{"compound": "InGaZnO4 quenched into the amorphous state at 270 K ps⁻¹", "system": "Zn atom (bonded to 3 O; to 4 O without the defect; 2.63 Å from the defect) at an O vacancy holding one H (charge +1; as H on metal; the missing O was bonded to 1 In, 1 Ga and 2 Zn; nearest metals Zn at 1.6 Å, In at 2.2 Å, Zn at 2.6 Å, Ga at 3.1 Å and In at 3.4 Å)", "method": "LAK on r2SCAN geometries", "remark": "such values missed their lab check; a learned potential made the glass; includes a lasting rearrangement of the glass", "⁶⁷Zn quadrupolar coupling constant C_Q [MHz]": 50.0}